First-principles data

We ran r2SCAN+D3(BJ) on a sheet of Hf<sub>4</sub>S<sub>5</sub>SeTe<sub>2</sub> in Pm (2 layers) (remark: doubtful) and found that its ionisation energy is 5.12 eV. We ran PET-OMat-S (machine-learned potential) on a sheet of Hf<sub>2</sub>TiSe<sub>6</sub> in P-31m (1 layer) (remark: doubtful: it includes the strain energy of another functional's geometry) and found that its formation energy from the elements is -1.25 eV atom⁻¹. We ran DFT (PBEsol) on Mg<sub>3</sub>Ta<sub>2</sub>TiOs<sub>6</sub> in Cmmm and found that its DOS within ~0.4 eV of E<sub>F</sub> is 0.736 states/eV per atom, its G<sub>H</sub> is 98.32 GPa, its modulus of elasticity (Hill average) is 254.0 GPa, its highest Γ-point phonon frequency of the simulation cell is 350.4 cm-1, its mixing energy relative to MgTaOs<sub>2</sub> and MgTiOs<sub>2</sub> in the P4/mmm structure is -3.867 meV per atom and its Poisson's ratio (Voigt–Reuss–Hill average) is 0.292. We ran DFT (r2SCAN) on the (101) surface of Hf5SnSb2 in I4/mcm (12.5 Å film) and found that its electron work function is 3.91 eV. We ran B1WC on Cd<sub>4</sub>ZnSe<sub>2</sub>S<sub>3</sub> in P1 (remark: doubtful: it includes the strain energy of another functional's geometry) and found that its mixing energy relative to Cd<sub>4</sub>ZnS<sub>5</sub> and Cd<sub>4</sub>ZnSe<sub>5</sub> in the I-4 structure is 3.281 meV per atom. When W3B2 in P4/mbm is calculated with hybrid DFT (HSE06) (remark: doubtful: it includes the strain energy of another functional's geometry), the formation energy from the elements is -0.28 eV atom⁻¹. When a neutral Cu-on-Ru antisite (site 2 of 2) in Ru2Ni3CuAl6 in P4mm (48-atom cell) is calculated with TM, the DOS within ~0.4 eV of E<sub>F</sub> is 0.373 states/eV per atom. When Ga substituting for B in Pd13B2 in P-1 (1 in 4) is calculated with DFT (PBEsol), the substitutional energy is 1.23 eV. When BaPdZnAl in R3m is calculated with MS1, the DOS within ~0.4 eV of E<sub>F</sub> is 0.667 states/eV per atom. When the (100) surface of Au<sub>5</sub>Ag<sub>2</sub>Al in Pbam (8.4 Å film) is calculated with DFT (r2SCAN), the DOS within ~0.2 eV of E<sub>F</sub> is 0.325 states/eV per atom. When a neutral Re-on-S antisite (site 2 of 4) in TaNb2ReS8 in Imm2 (24-atom cell) is calculated with rVV10, the DOS within ~0.4 eV of E<sub>F</sub> is 0.353 states/eV per atom. When CeMo<sub>2</sub>CSi<sub>2</sub> in P4/mmm is calculated with r2SCAN+D3(BJ)-ATM, the DOS within ~0.4 eV of E<sub>F</sub> is 1.136 states/eV per atom. When Pt substituting for Pd in pyrite-type PdN2 in Pa-3 (1 in 16) is calculated with DFT (r2SCAN) (remark: doubtful), the substitutional energy is 0.55 eV. When a neutral Se vacancy defect (Vac<sub>Se</sub>) (site 3 of 7) in TaW<sub>3</sub>SSe<sub>7</sub> in Cm (24-atom cell, from the pure elements) is calculated with optB88-vdW (remark: doubtful: it includes the strain energy of another functional's geometry), the formation energy is 2.26 eV. We ran SCAN+rVV10 on MgY2CrB in P4/mmm and found that its DOS within ~0.4 eV of E<sub>F</sub> is 0.728 states/eV per atom, its spin polarisation of the electronic states near the Fermi level is -36.88 % and its largest on-site spin moment is 3.316 Bohr magnetons. When a neutral Si vacancy defect (Vac<sub>Si</sub>) (site 2 of 5) in SnSi<sub>5</sub>C<sub>4</sub>Ge<sub>2</sub> in Pm (24-atom cell, from the pure elements) is calculated with DFT (r2SCAN), the formation energy is -0.10 eV. We ran LDA+U on ZrV2O7 in Pa-3 and found that its calculated largest eigenvalue gap in the neighborhood of the Fermi level is 2.648 eV and its calculated HOMO-LUMO gap is 2.648 eV. Experimentally, it has an optical gap of 2.05 eV (ceramic, 298 K, UV-vis absorption). When the (110) surface of wolframite-type magnesium molybdate (3.6 Å film) is calculated with DFT (PBEsol), the electron affinity χ is 3.35 eV. When La incorporated on the Ba sublattice (La<sub>Ba</sub>) in BaYIn<sub>2</sub> in P4/mmm (1 in 8) is calculated with DFT (PBEsol), the substitutional energy is 0.11 eV. We ran hybrid DFT (HSE06) on a sheet of ScInSnF<sub>6</sub> in P3 (1 layer) and found that its calculated minimum direct band gap is 5.020 eV. When a neutral Pt vacancy defect (Vac<sub>Pt</sub>) in YPtAu<sub>2</sub> in I-4m2 (36-atom cell, from the pure elements) is calculated with hybrid DFT (HSE06) (remark: doubtful: it includes the strain energy of another functional's geometry), the formation energy is 1.65 eV. When La<sub>4</sub>Ag<sub>3</sub>Au in Pm is calculated with SevenNet-l3i5 (machine-learned potential), the transverse wave speed c<sub>T</sub> in a polycrystalline solid is 1.090 km/s and the Debye temperature Θ<sub>D</sub> from the average sound velocity is 119.9 K. We ran r2SCAN+rVV10 on the (100) surface of TiIrCoGe in I-4m2 (5.8 Å film) and found that its electron work function is 4.35 eV. We ran hybrid DFT (HSE06) on a neutral Pd-on-In antisite in PdCu4In in F-43m (24-atom cell, from the pure elements) (remark: doubtful: it includes the strain energy of another functional's geometry) and found that its formation energy is 0.23 eV.